{"compound": "SnSi₇C₈", "space_group": "Pm, No. 6", "system": "neutral Si vacancy (VSi) (site 4 of 7), 32-atom host supercell", "method": "DFT (PBEsol)", "mean outward shift of the defect site's first shell of neighbours [Å]": 0.167, "largest shift of a host atom [Å]": 0.296}
{"compound": "MgZnO₂", "space_group": "R3̄m, No. 166", "system": "neutral Zn antisite on the Mg site (ZnMg), 28-atom host supercell", "expt.": "Mg0.5Zn0.5O (alloy): band gap 4.5 eV (film, metastable solid solution)", "method": "DFT-LDA", "computed widest gap near the Fermi level [eV]": 2.291, "computed gap between filled and empty levels [eV]": 2.291}
{"compound": "WHf₂MoS₅Se₃", "space_group": "Pm, No. 6", "method": "optB88-vdW", "formation energy [eV/atom]": -1.1}
{"compound": "NaLiH2", "space_group": "P4/mmm", "method": "r2SCAN meta-GGA", "volume [Å³/atom]": 11}
{"compound": "InGa₂PSb₂", "space_group": "Imm2, No. 44", "system": "(010) surface, 8.6 Å slab", "method": "PBE+D3", "electron affinity [eV]": 4.1}
{"compound": "CdHgZnTe3", "space_group": "Imm2", "system": "(010) surface, 9.2 Å film", "method": "DFT-LDA", "electron affinity [eV]": 4.4}
{"compound": "Hg₂AlIn₃Te₈", "space_group": "C2, No. 5", "method": "PBE+D3(BJ)", "mean electron effective mass [m_e]": 0.08}
{"compound": "InGaAs2", "space_group": "P3m1", "system": "(11-20) surface, 4.2 Å film", "method": "DFT (PBE)", "surface energy [J/m2]": 0.3}
{"compound": "body-centered cubic Nb", "system": "(001) surface, 14.7 Å slab", "expt.": "Nb (Im-3m): mean surface energy 2.1 J/m² (high temperature, printed temperature unit doubtful)", "method": "WC", "remark": "doubtful: it includes the strain energy of another functional's geometry", "surface energy [J/m2]": 2.6}
{"compound": "ScNbS4", "space_group": "P2/m", "method": "optB88-vdW", "formation energy [eV/atom]": -1.6}
{"compound": "Cd4Te3S", "space_group": "P-43m", "method": "PET-OMat-S (machine-learned potential)", "shear modulus (Hill average) [GPa]": 13.09, "Young's modulus (Hill average) [GPa]": 35.20, "energy of mixing from CdTe and CdS in the F-43m structure [meV/atom]": 23.34, "Poisson's ratio (Hill average)": 0.345, "longitudinal speed of sound in a polycrystal [km/s]": 3.218, "transverse speed of sound in a polycrystal [km/s]": 1.565}
{"compound": "Si4SnGe3", "space_group": "P-43m", "method": "PET-OMat-S (machine-learned potential)", "shear modulus (Hill average) [GPa]": 45.85, "Young's modulus (Hill average) [GPa]": 111.8, "energy of mixing from SiSn and SiGe in the F-43m structure [meV/atom]": 26.44, "Poisson's ratio (Hill average)": 0.219, "Vickers hardness (empirical estimate) [GPa]": 6.924, "longitudinal speed of sound in a polycrystal [km/s]": 5.655}